First-principles data

## ZnAl₄ (R-3m)
phonons alone in r2SCAN, at 300 K results
mean free path of electrons at 300 K in r2SCAN: 19.5 nm

## Mg₄CdTe₅ (R3m)
HSE06 results
lattice thermal conductivity in its best direction at 300 K by the Boltzmann equation in HSE06: 9.10 W/(m K)
rise in the lattice thermal conductivity in HSE06 at 300 K with one isotope of each element: 3.6 %